According to PBEsol, tetragonal AlMn (space group P4/mmm) has an intraband plasma energy for polarisation parallel to the c axis of 6.587 eV, an orientationally averaged ρλ figure of merit of 9.743 10⁻¹⁶ Ω m², a product of resistivity and electron mean free path in the ab plane of 11.67 10⁻¹⁶ Ω m² and a c-axis resistivity–mean free path product of 7.324 10⁻¹⁶ Ω m². According to PBEsol, CoNiCuAl (space group I-4m2) has an intraband plasma energy for polarisation parallel to the c axis of 5.021 eV, an orientationally averaged ρλ figure of merit of 10.07 10⁻¹⁶ Ω m², a product of resistivity and electron mean free path in the ab plane of 11.23 10⁻¹⁶ Ω m² and a c-axis resistivity–mean free path product of 8.347 10⁻¹⁶ Ω m².